First-principles data

## rhombohedral Gd₃InO₆ (space group R3̄, No. 148), zinc incorporated on the indium sublattice (site 2 of 2), site fraction 1/4
PBEsol results
cell spin magnetic moment: 83 Bohr magnetons
largest single-site spin moment (m_max): 6.829 Bohr magnetons

## orthorhombic Zn₂InPN₄ (space group Pmn2₁, No. 31), iron incorporated on the zinc sublattice, site fraction 1/8
PBEsol results
cell spin magnetic moment: 4.031 Bohr magnetons
largest single-site spin moment (m_max): 3.118 Bohr magnetons

## orthorhombic Mg₂AsN₃ (space group Cmc2₁, No. 36), selenium incorporated on the nitrogen sublattice (next to 1 As), site fraction 1/24
r2SCAN+rVV10 results
cell spin magnetic moment: 1 Bohr magnetons
largest single-site spin moment (m_max): 0.282 Bohr magnetons

## rock-salt tin monotelluride, iron incorporated on the tin sublattice, site fraction 1/16
r2SCAN results
cell spin magnetic moment: 4 Bohr magnetons
largest single-site spin moment (m_max): 3.473 Bohr magnetons

## monoclinic BaCaGeS₄ (space group P2₁/m, No. 11), bromine incorporated on the sulfur sublattice (site 1 of 3), site fraction 1/16
r2SCAN results
cell spin magnetic moment: 1 Bohr magnetons
largest single-site spin moment (m_max): 0.214 Bohr magnetons

## Ba2UZnO6 (space group Fm-3m), neutral U-on-Zn antisite, 40-atom cell
r2SCAN results
remark: doubtful: the cell isn't fully relaxed
cell spin magnetic moment: 4 Bohr magnetons
largest single-site spin moment (m_max): 0.858 Bohr magnetons

## trigonal Hg₄Zn₂Se₃Te₃ (space group P3m1, No. 156), copper incorporated on the zinc sublattice (next to 4 Se), site fraction 1/6
sX-LDA results
remark: doubtful
cell spin magnetic moment: 0.000 Bohr magnetons
largest single-site spin moment (m_max): 0.000 Bohr magnetons

## monoclinic CsLiCd₃O₄ (space group Cm, No. 8), neutral cadmium vacancy (site 1 of 3), cell size N_atoms = 27
PBEsol+SOC results
cell spin magnetic moment: 1.996 Bohr magnetons
largest single-site spin moment (m_max): 0.533 Bohr magnetons
magnitude of the largest atomic orbital magnetic moment: 0.007 Bohr magnetons

## monoclinic YSc₂Ga₃N₆ (space group C2/m, No. 12), neutral gallium vacancy (site 1 of 2), cell size N_atoms = 36
HSE06 results
remark: doubtful
cell spin magnetic moment: 3 Bohr magnetons

## orthorhombic CN (space group Pnnm, No. 58), arsenic incorporated on the carbon sublattice, site fraction 1/16
r2SCAN results
cell spin magnetic moment: 1 Bohr magnetons
largest single-site spin moment (m_max): 0.175 Bohr magnetons

## hexagonal CoCuIn₂ (space group P6/mmm, No. 191), neutral copper on the indium site (next to 6 Co), cell size N_atoms = 36
LDA results
remark: doubtful
cell spin magnetic moment: 11.27 Bohr magnetons

## rhombohedral gallium(II) sulfide (space group R3̄m, No. 166), nickel incorporated on the gallium sublattice, site fraction 1/14
LDA results
cell spin magnetic moment: 0.984 Bohr magnetons
largest single-site spin moment (m_max): 0.566 Bohr magnetons

## orthorhombic Cs₂AgVS₄ (space group Fddd, No. 70), tin incorporated on the vanadium sublattice, 16.7% Sn-doped
PBEsol results
cell spin magnetic moment: 0.966 Bohr magnetons
largest single-site spin moment (m_max): 0.068 Bohr magnetons

## trigonal K₂BaMnV₂O₈ (space group P3̄m1, No. 164), neutral oxygen vacancy (5-fold site), cell size N_atoms = 28
PBEsol results
cell spin magnetic moment: 10 Bohr magnetons
largest single-site spin moment (m_max): 4.103 Bohr magnetons

## monoclinic CsBeCl₃ (space group C2/m, No. 12), selenium incorporated on the chlorine sublattice (3-fold site), site fraction 1/18
SCAN+rVV10 results
cell spin magnetic moment: 1.001 Bohr magnetons
largest single-site spin moment (m_max): 0.538 Bohr magnetons

## 2H-YCuO₂, lead incorporated on the yttrium sublattice, site fraction 1/8
PBEsol results
remark: doubtful
cell spin magnetic moment: 0.099 Bohr magnetons
largest single-site spin moment (m_max): 0.012 Bohr magnetons

## rock-salt CaO (space group Fm-3m), Si substituting for O, 1 in 16
MS1 results
cell spin magnetic moment: 2 Bohr magnetons
largest single-site spin moment (m_max): 0.512 Bohr magnetons

## KCr4O8 (space group I4/m), neutral Cr vacancy, 26-atom cell
HSEsol results
cell spin magnetic moment: 12 Bohr magnetons
largest single-site spin moment (m_max): 1.919 Bohr magnetons

## rhombohedral BaMoO₃ (space group R3̄m, No. 166), neutral molybdenum vacancy (site 1 of 2), cell size N_atoms = 30
AM05 results
remark: doubtful
cell spin magnetic moment: 2.332 Bohr magnetons

## scheelite-type yttrium orthovanadate, gold incorporated on the vanadium sublattice, site fraction 1/4
LDA results
cell spin magnetic moment: 2 Bohr magnetons
largest single-site spin moment (m_max): 0.453 Bohr magnetons

## monoclinic ScAg₃As₂O₇N (space group Cm, No. 8), pair in the far arrangement
r2SCAN results
cell spin magnetic moment: 2 Bohr magnetons
largest single-site spin moment (m_max): 0.616 Bohr magnetons

## hexagonal zinc telluride (space group P6₄22, No. 181), tantalum incorporated on the zinc sublattice, site fraction 1/12
N12 results
remark: doubtful
cell spin magnetic moment: 0.286 Bohr magnetons
largest single-site spin moment (m_max): 0.135 Bohr magnetons

## wurtzite CdTe (space group P63mc), Mn substituting for Cd, 1 in 18
N12 results
cell spin magnetic moment: 5 Bohr magnetons
largest single-site spin moment (m_max): 4.126 Bohr magnetons

## rhombohedral In₃Al₂N₅ (space group R3̄m, No. 166), neutral indium vacancy (site 2 of 2), cell size N_atoms = 40
TM results
cell spin magnetic moment: 2.95 Bohr magnetons
largest single-site spin moment (m_max): 0.152 Bohr magnetons